Calculated properties

| compound | system | method | smallest separation between an H atom of the molecule and an N atom of an inhibitor [Å] | height of the precursor Ru atom above the topmost heavy atom of the undisturbed layer [Å] | q_Bader of the adsorbed molecule [e] |
|---|---|---|---|---|---|
| clean TiN(100) | bis(ethylcyclopentadienyl)ruthenium adsorbed on a full inhibitor layer of 1,2,4-triazole (bound by triazole → C2H2N3* + ½ H2; 5.6 per nm²), less one molecule per cell,, 1.78 nm² cell | r2SCAN+rVV10 | 2.47 | 2.9 | 0.29 |